DFT results

Compound, Functional, Nearest surface Si distance from adsorbate C [Å], Nearest surface Si distance from adsorbate N [Å], Largest C-N bond length inside the adsorbate [Å], Longest C-C bond length in the adsorbate [Å]
CH3CH(CH3)NCH adsorbed on Ni/Si-terminated NiSi(010) (axes b < a < c), rev-vdW-DF2, 1.89, 1.86, 1.49, 1.53